Relaxed structures from a DFT study of Ge on C's site next to N on C's site in C (Fd-3m)

They can include metastable forms, forms that only their symmetry keeps from distorting, and reference structures, such as a clean host or a free molecule. Many lattices were held, and may come from another functional. Learned potentials proposed many of the starting structures, and made any amorphous part.

A supercell with the defect (214 C, 1 Ge and 1 N atoms, net moment 1 μB), relaxed in HSE06:
216
Lattice="0 0 10.6793 0 -10.6793 0 10.6793 0 0" pbc="T T T"
C 0.438 -10.243 0.443
C 4.008 -10.24 0.443
C 7.566 -10.234 0.445
C 2.214 -8.488 0.434
C 5.796 -8.473 0.444
C 9.326 -8.472 0.442
C 4.007 -6.781 0.439
C 0.4 -6.724 0.426
C 7.56 -6.676 0.445
C 9.339 -4.898 0.446
C 4.059 -3.06 0.434
C 7.568 -3.112 0.448
C 2.227 -1.329 0.447
C 5.807 -1.315 0.444
C 9.334 -1.326 0.448
Ge 2.253 -4.912 0.473
C 5.782 -4.891 0.457
C 0.417 -3.085 0.466
C 3.114 -9.36 1.333
C 6.68 -9.35 1.335
C 10.221 -9.358 1.334
C 1.305 -7.617 1.328
C 4.914 -7.603 1.333
C 8.448 -7.568 1.334
N 3.129 -6.12 1.349
C 6.672 -5.783 1.337
C 10.224 -5.788 1.334
C 8.453 -4.004 1.338
C 3.119 -2.207 1.339
C 6.695 -2.205 1.339
C 10.212 -2.203 1.339
C 1.331 -0.445 1.337
C 4.902 -0.44 1.336
C 8.452 -0.439 1.337
C 4.926 -3.962 1.351
C 1.223 -3.882 1.484
C 2.223 -10.24 2.227
C 5.79 -10.234 2.228
C 9.338 -10.235 2.227
C 0.426 -8.479 2.223
C 4.009 -8.477 2.229
C 7.561 -8.453 2.226
C 2.219 -6.781 2.227
C 5.778 -6.667 2.221
C 9.34 -6.677 2.226
C 7.565 -4.893 2.228
C 5.816 -3.081 2.229
C 9.336 -3.112 2.233
C 0.439 -1.324 2.234
C 4.01 -1.325 2.23
C 7.573 -1.325 2.228
C 0.408 -4.882 2.268
C 2.214 -3.06 2.279
C 4.151 -4.715 2.371
C 1.329 -9.355 3.118
C 4.899 -9.351 3.119
C 8.452 -9.342 3.115
C 3.113 -7.603 3.134
C 6.669 -7.56 3.114
C 10.232 -7.569 3.111
C 1.35 -5.788 3.105
C 4.91 -5.754 3.13
C 8.451 -5.784 3.118
C 3.131 -3.963 3.146
C 6.686 -3.996 3.121
C 10.209 -4.006 3.146
C 1.335 -2.189 3.15
C 4.904 -2.208 3.123
C 8.455 -2.22 3.121
C 3.116 -0.44 3.122
C 6.679 -0.44 3.118
C 10.229 -0.441 3.12
C 0.441 -10.235 4.009
C 4.008 -10.234 4.009
C 7.565 -10.23 4.007
C 2.224 -8.473 4.016
C 5.784 -8.452 4.004
C 9.342 -8.454 4.005
C 0.452 -6.68 3.998
C 4.002 -6.667 3.998
C 7.563 -6.673 4.006
C 2.238 -4.891 4.001
C 5.806 -4.891 4.026
C 9.332 -4.893 4.02
C 0.442 -3.108 4.019
C 4.009 -3.082 4.035
C 7.569 -3.11 4.011
C 2.224 -1.315 4.026
C 5.79 -1.326 4.01
C 9.345 -1.333 4.009
C 3.115 -9.35 4.9
C 6.675 -9.341 4.895
C 10.232 -9.345 4.894
C 1.336 -7.57 4.894
C 4.894 -7.56 4.889
C 8.453 -7.565 4.892
C 3.117 -5.783 4.892
C 6.684 -5.781 4.904
C 10.235 -5.786 4.893
C 1.338 -4.004 4.895
C 4.902 -3.996 4.905
C 8.452 -4.004 4.904
C 3.119 -2.205 4.914
C 6.678 -2.221 4.898
C 10.233 -2.222 4.903
C 1.334 -0.438 4.904
C 4.898 -0.44 4.899
C 8.455 -0.443 4.897
C 2.225 -10.235 5.786
C 5.787 -10.23 5.785
C 9.344 -10.235 5.785
C 0.442 -8.458 5.781
C 4.006 -8.453 5.781
C 7.564 -8.454 5.784
C 2.226 -6.676 5.78
C 5.786 -6.673 5.782
C 9.343 -6.677 5.78
C 0.447 -4.896 5.782
C 4.009 -4.893 5.785
C 7.568 -4.894 5.788
C 2.228 -3.112 5.787
C 5.791 -3.11 5.789
C 9.345 -3.113 5.789
C 0.445 -1.334 5.789
C 4.008 -1.325 5.793
C 7.567 -1.333 5.787
C 1.334 -9.352 6.666
C 4.896 -9.342 6.672
C 8.453 -9.345 6.673
C 3.115 -7.568 6.668
C 6.672 -7.565 6.673
C 10.23 -7.57 6.667
C 1.334 -5.788 6.669
C 4.898 -5.784 6.671
C 8.45 -5.785 6.669
C 3.118 -4.004 6.672
C 6.684 -4.004 6.672
C 10.234 -4.007 6.673
C 1.336 -2.225 6.675
C 4.901 -2.22 6.675
C 8.457 -2.224 6.677
C 3.117 -0.439 6.672
C 6.677 -0.443 6.675
C 10.234 -0.447 6.676
C 2.222 -8.472 7.545
C 0.438 -6.683 7.55
C 0.443 -10.239 7.561
C 4.007 -10.235 7.558
C 7.565 -10.235 7.564
C 5.785 -8.454 7.562
C 9.341 -8.458 7.561
C 4.006 -6.677 7.56
C 7.561 -6.677 7.563
C 2.226 -4.898 7.559
C 5.8 -4.893 7.552
C 9.332 -4.899 7.552
C 0.447 -3.118 7.565
C 4.013 -3.112 7.556
C 7.569 -3.113 7.565
C 2.228 -1.326 7.553
C 5.789 -1.333 7.565
C 9.346 -1.337 7.566
C 3.114 -9.358 8.441
C 10.229 -9.353 8.449
C 1.331 -7.598 8.421
C 8.447 -7.57 8.45
C 3.114 -5.788 8.444
C 10.206 -5.789 8.426
C 1.339 -4.012 8.449
C 4.927 -4.006 8.429
C 3.119 -2.203 8.432
C 4.9 -0.441 8.449
C 6.674 -9.345 8.452
C 4.892 -7.569 8.452
C 6.673 -5.786 8.455
C 8.453 -4.007 8.454
C 6.683 -2.222 8.453
C 10.236 -2.23 8.456
C 1.334 -0.45 8.45
C 8.456 -0.447 8.453
C 2.223 -10.243 9.337
C 5.79 -10.235 9.34
C 9.341 -10.239 9.342
C 0.436 -8.472 9.335
C 4.003 -8.479 9.325
C 7.561 -8.458 9.341
C 2.207 -6.724 9.299
C 9.33 -6.683 9.337
C 0.407 -4.919 9.306
C 4.048 -4.882 9.308
C 7.562 -4.896 9.346
C 2.246 -3.085 9.316
C 5.799 -3.108 9.341
C 9.345 -3.118 9.346
C 0.446 -1.339 9.345
C 4.014 -1.324 9.338
C 7.569 -1.334 9.344
C 5.779 -6.68 9.351
C 1.209 -5.918 10.109
C 3.264 -3.882 10.123
C 1.327 -9.363 10.226
C 4.898 -9.354 10.229
C 8.447 -9.352 10.233
C 3.109 -7.617 10.204
C 6.674 -7.57 10.235
C 10.201 -7.598 10.23
C 4.885 -5.788 10.249
C 8.449 -5.788 10.233
C 6.675 -4.004 10.237
C 10.229 -4.012 10.238
C 1.34 -2.222 10.239
C 4.93 -2.189 10.234
C 8.455 -2.225 10.235
C 3.117 -0.445 10.231
C 6.685 -0.438 10.233
C 10.23 -0.449 10.234
